Computed values

| crystal | space group | case | functional | remark | result |
|---|---|---|---|---|---|
| Ni8PtFe2Mn | Pmm2, #25 | - | DFT-PBEsol | - | density of electronic states g(E) within roughly 0.4 eV on either side of the Fermi level 0.856 states/eV per atom; spin polarization P close to the Fermi level -31.71 %; largest local magnetic moment (spin contribution) 3.219 Bohr magnetons |
| Hf2NbTi5Si8 | Pmm2 | +2.4% biaxial strain in the (010) plane | DFT-r2SCAN | - | density of electronic states g(E) within roughly 0.4 eV on either side of the Fermi level 0.515 states/eV per atom; ΔE vs. the undeformed cell 8.925 meV/atom; half-trace of the in-plane stress tensor (compression negative) 3.834 GPa |
| PdFe | R-3m, #166 | spin-unpolarized | DFT-PBEsol | - | density of electronic states g(E) within roughly 0.4 eV on either side of the Fermi level 2.039 states/eV per atom |
| WMoN2 | P-6m2 | P-6m2 order with 25% unlike pairs | DFT-r2SCAN | - | density of electronic states g(E) within roughly 0.4 eV on either side of the Fermi level 0.548 states/eV per atom |
| Al5Cu4Ag3 | Cmm2, #35 | 5 GPa | DFT-PBEsol | doubtful | density of electronic states g(E) within roughly 0.4 eV on either side of the Fermi level 0.277 states/eV per atom |
| ReMoW2S8 | Cm, #8 | - | GFN1-xTB (tight binding) | - | density of electronic states g(E) within roughly 0.4 eV on either side of the Fermi level 0.238 states/eV per atom |
| Ta5Hf2C7 | I4/mmm, #139 | +3% strain applied along the [110] axis | DFT-PBE | - | density of electronic states g(E) within roughly 0.4 eV on either side of the Fermi level 0.297 states/eV per atom; ΔE vs. the undeformed cell 18.08 meV/atom; σ_uniaxial (tensile > 0) 15.86 GPa |
| TaTiO4 | Pnc2, #30 | - | DFT-PBE | - | density of electronic states g(E) within roughly 0.4 eV on either side of the Fermi level 0.490 states/eV per atom; spin polarization P close to the Fermi level 68.96 %; largest local magnetic moment (spin contribution) 0.676 Bohr magnetons |
| Ti6CN5 | P2/m, #10 | biaxially strained by +2.4% in the (001) plane | DFT-r2SCAN | - | density of electronic states g(E) within roughly 0.4 eV on either side of the Fermi level 0.385 states/eV per atom |
| CoBe12 | I4/mmm, #139 | biaxially strained by -1.5% in the (001) plane | DFT-PBEsol | - | density of electronic states g(E) within roughly 0.4 eV on either side of the Fermi level 0.166 states/eV per atom; ΔE vs. the undeformed cell 4.309 meV/atom; half-trace of the in-plane stress tensor (compression negative) -5.816 GPa |
| ReW2O9 | Cmmm, #65 | - | DFT (LDA) | doubtful | density of electronic states g(E) within roughly 0.4 eV on either side of the Fermi level 0.140 states/eV per atom |
| Sn5Ge7 | P3, #143 | - | SCAN | - | density of electronic states g(E) within roughly 0.4 eV on either side of the Fermi level 0.108 states/eV per atom |